DFT results

1. Lu contact on ZnSe (110): r2SCAN with HSE06 band edges (remark: this method failed a lab check: a barrier's change between two contacts on one III–V crystal; this method failed a lab check: a barrier's change between two nitrides or other such compounds on Si or Ge) n-type Schottky barrier height 0.220 eV, p-type Schottky barrier height 2.07 eV
2. cubic ZrMo₂ (100) on trigonal Ag₂BaS₂ (0001): r2SCAN+rVV10 with HSE06 band edges (remark: this method failed a lab check: a barrier's change between two metals on one substrate) n-type Schottky barrier height 0.149 eV, p-type Schottky barrier height 1.84 eV
3. CoSi contact on Ge (111): r2SCAN with HSE06 band edges n-type Schottky barrier height 0.598 eV, p-type Schottky barrier height 0.0545 eV
4. single-layer WS₂ contacted by Bi (0001): r2SCAN+rVV10 with HSE06 band edges (remark: this method failed a lab check: a barrier's change between two contacts, against spectra) n-type Schottky barrier height 0.352 eV, p-type Schottky barrier height 1.71 eV
5. Pm-3m CoGa(110) on P63/mmc MnTe(10-12), fit 2: r2SCAN+rVV10 with HSE06 band edges (remark: this method failed a lab check: a barrier's change between two metals on one substrate) n-type Schottky barrier height 0.537 eV, p-type Schottky barrier height 0.528 eV
6. Fm-3m LaH2(111) on C2/m Al2O3(100): r2SCAN+rVV10 with HSE06 band edges (remark: this method failed a lab check: a barrier's change between two metals on one substrate) n-type Schottky barrier height 1.34 eV, p-type Schottky barrier height 5.30 eV
7. L12 Ni₃Si (100) on trigonal CdAs₂O₆ (10-12): r2SCAN+rVV10 with HSE06 band edges (remark: this method failed a lab check: a barrier's change between two metals on one substrate) n-type Schottky barrier height 0.536 eV, p-type Schottky barrier height 3.68 eV
8. amorphous Al₀.₆Ge₀.₄O₁.₇ on top of GaN: r2SCAN with hybrid band edges (remark: a learned potential made the glass; this method failed a lab check: barrier for electrons) conduction band discontinuity (Al₀.₆Ge₀.₄O₁.₇ relative to GaN) 1.75 eV
9. hexagonal Hf (0001) on trigonal BaMg₂Sb₂ (0001): r2SCAN+rVV10 with HSE06 band edges (remark: this method failed a lab check: a barrier's change between two metals on one substrate) n-type Schottky barrier height 0.207 eV, p-type Schottky barrier height 0.959 eV
10. hexagonal Ru (10-10) on tetragonal Ba₄As₂O (001), fit 3: r2SCAN+rVV10 with HSE06 band edges (remark: this method failed a lab check: a barrier's change between two metals on one substrate) n-type Schottky barrier height -0.0702 eV, p-type Schottky barrier height 1.20 eV
11. Fm-3m Cu(100) on Fm-3m PrN(100): r2SCAN+rVV10 with HSE06 band edges (remark: this method failed a lab check: a barrier's change between two metals on one substrate; 4f levels left out) n-type Schottky barrier height -0.361 eV, p-type Schottky barrier height 0.779 eV
12. single-layer α-In₂Se₃ (octahedral In down) contacted by Os (10-10): r2SCAN+rVV10 with HSE06 band edges (remark: the sheet didn't stay whole; this method failed a lab check: a barrier's change between two contacts, against spectra) n-type Schottky barrier height 0.115 eV, p-type Schottky barrier height 1.42 eV
13. 1T'-MoTe₂ (001) on spinel ZnRh₂O₄ (111): r2SCAN+rVV10 with HSE06 band edges (remark: this method failed a lab check: a barrier's change between two metals on one substrate) n-type Schottky barrier height 1.76 eV, p-type Schottky barrier height 1.18 eV
14. tetragonal MoO₂ (100) on cubic GaSb (110): r2SCAN+rVV10 with HSE06 band edges (remark: this method failed a lab check: a barrier's change between two metals on one substrate) n-type Schottky barrier height 0.586 eV, p-type Schottky barrier height 0.0287 eV
15. Ru (0001)/Hf-terminated SrHfO₃ (010) interface: r2SCAN+rVV10 with HSE06 band edges n-type Schottky barrier height 2.55 eV
16. hexagonal WN (0001) on hexagonal MoS₂ (0001): r2SCAN+rVV10 with HSE06 band edges (remark: this method failed a lab check: a barrier's change between two metals on one substrate) n-type Schottky barrier height 0.563 eV, p-type Schottky barrier height 0.883 eV
17. tetragonal MoSi₂ (001) on rhombohedral BaTiF₆ (10-10): r2SCAN+rVV10 with HSE06 band edges (remark: this method failed a lab check: a barrier's change between two metals on one substrate) n-type Schottky barrier height 0.562 eV, p-type Schottky barrier height 6.08 eV
18. single-layer α-In₂Se₃ (octahedral In down) contacted by TaS₂: r2SCAN+rVV10 with HSE06 band edges (remark: this method failed a lab check: a barrier's change between two contacts, against spectra) n-type Schottky barrier height 0.656 eV, p-type Schottky barrier height 0.882 eV
19. Fm-3m Au(110) on C2/c LaNbO4(010): r2SCAN+rVV10 with HSE06 band edges (remark: this method failed a lab check: a barrier's change between two metals on one substrate) n-type Schottky barrier height 1.58 eV, p-type Schottky barrier height 3.68 eV
20. anti-ThCr2Si2-type La₂BiO₂ (101) on hexagonal MoTe₂ (0001): r2SCAN+rVV10 with HSE06 band edges (remark: this method failed a lab check: a barrier's change between two metals on one substrate) n-type Schottky barrier height 0.244 eV, p-type Schottky barrier height 0.964 eV
21. Au(111) on Ti-ended PbTiO3(100) (tetragonal perovskite structure): r2SCAN+rVV10 with HSE06 band edges n-type Schottky barrier height 1.53 eV
22. P42/mnm IrO2(100) on P2/c ZnWO4(010): r2SCAN+rVV10 with HSE06 band edges (remark: this method failed a lab check: a barrier's change between two metals on one substrate) n-type Schottky barrier height 1.67 eV, p-type Schottky barrier height 2.68 eV
23. bcc Nb (111) on cubic HfO₂ (111): r2SCAN+rVV10 with HSE06 band edges (remark: this method failed a lab check: a barrier's change between two metals on one substrate) n-type Schottky barrier height 1.32 eV, p-type Schottky barrier height 4.11 eV
24. L12 NbRh₃ (100) on tetragonal Ba₂ZrO₄ (001): r2SCAN+rVV10 with HSE06 band edges (remark: this method failed a lab check: a barrier's change between two metals on one substrate) n-type Schottky barrier height 0.165 eV, p-type Schottky barrier height 4.44 eV